HSE06 run on ordered CdSe0.5S0.5 in P-4m2, tetragonal (remark: doubtful: it includes the strain energy of another functional's geometry) finished: energy of mixing from CdS and CdSe in the F-43m structure = 5.991 meV/atom